DFT results

Within r2SCAN + SOC, Rb$_{2}$PbGeCl$_{6}$ in P1 is found to have a valence spin splitting of 0.00 meV, a valence spin splitting coefficient α of 0.26 eV Å, a conduction spin splitting of 14 meV and a conduction spin splitting coefficient α of 0.37 eV Å.
Within r²SCAN, α'-strontium orthosilicate in Pnma is found to have a distance to the next valence band of 0.00 eV.
Within r²SCAN, Ba2Rh3InSn4 in P-4m2 is found to have a states at Fermi level with spin-orbit coupling of 0.69 per eV per atom.
Sc$_{6}$MnCo$_{5}$ in Immm was studied in r²SCAN, where its electrons per atom (filled shells, Sc 3d) equals 2.0, its band centre from the Fermi level (filled shells, Sc 3d) equals -1.65 eV, its electrons per atom (filled shells, Mn 3d) equals 5.6, its band centre from the Fermi level (filled shells, Mn 3d) equals -3.01 eV, its electrons per atom (filled shells, Co 3d) equals 7.9 and its band centre from the Fermi level (filled shells, Co 3d) equals -1.67 eV.
YBO3 in Cmcm was studied in r²SCAN, where its distance to the next valence band equals 0.00 eV.
Pd$_{3}$Cu$_{2}$As in Cmmm was studied in r²SCAN, where its electrons per atom (filled shells, As 4p) equals 3.4 and its band centre from the Fermi level (filled shells, As 4p) equals -4.85 eV.
Cs$_{2}$UNp$_{2}$S$_{6}$ in C2/m was studied in HSE06, where its computed band gap equals 1.51 eV.
Y6IrCu5 in Cmmm was studied in r²SCAN, where its unscreened plasma energy of free electrons equals 4.23 eV, its least unscreened plasma energy over polarisations equals 4.13 eV, its lowest plasmon equals 10.51 eV, its plasmonic quality −ε1/ε2 at 633 nm equals 0.32, its sunlight absorbed by an opaque piece equals 41 % and its daylight through a 10 nm film equals 47 %.
TaNi4Zn5 in P4/mmm was studied in r²SCAN, where its mean Bader basin volume (Ta) equals 16.3 Å³, its mean Bader basin volume (Ni) equals 12.1 Å³ and its mean Bader basin volume (Zn) equals 11.8 Å³.
CaRhPtGa$_{2}$ in P4/nmm was studied in r²SCAN, where its volume equals 18.4 Å³/atom.
BiPtO$_{3}$ in P2$_{1}$/m was studied in r²SCAN, where its bulk over shear modulus equals 2.53, its longitudinal sound speed equals 4.49 km/s, its transverse sound speed equals 2.28 km/s, its mean sound speed equals 2.56 km/s, its Debye temperature equals 323 K and its minimum lattice thermal conductivity equals 0.90 W/(m K).
Within r²SCAN, SrCaZnSn in F$\bar{4}$3m is found to have a formation energy of -0.53 eV/atom.
Sc$_{3}$RhInAl$_{2}$Ge$_{2}$ in Amm2 was studied in r²SCAN, where its unscreened plasma energy of free electrons equals 2.68 eV, its least unscreened plasma energy over polarisations equals 2.63 eV, its lowest plasmon equals 15.34 eV, its sunlight absorbed by an opaque piece equals 51 %, its daylight through a 10 nm film equals 22 % and its width of hyperbolic range equals 0.00 eV.
Within r²SCAN, Ag$_{3}$Zn$_{3}$Ga$_{2}$ in C2/m is found to have a permittivity at 633 nm (ε1) of -23 and a permittivity at 633 nm (ε2) of 21.
CsRbBe$_{2}$Br$_{6}$ in C2/c was studied in r2SCAN+rVV10, where its electron effective mass equals 0.43 m_e.
Within r2SCAN+rVV10, AuSnF$_{6}$ in P$\bar{1}$ is found to have an elastic constant (C24) of -5.8 GPa, an elastic constant (C25) of 10.4 GPa, an elastic constant (C26) of -2.6 GPa, an elastic constant (C34) of 7.6 GPa, an elastic constant (C35) of -7.1 GPa and an elastic constant (C36) of -1.3 GPa.